Sb2Si3S6 (space group P-1); r2SCAN+rVV10; modulus of rigidity 9 GPa; Young's modulus 24 GPa
AuMoN (space group P4mm); r2SCAN; crystallographic density Dx 12.54 g/cm³; formation energy with respect to competing phases 104 meV per atom; atomization energy per atom 4.87 eV/atom; electronic DOS g(EF) 0.36 per eV per atom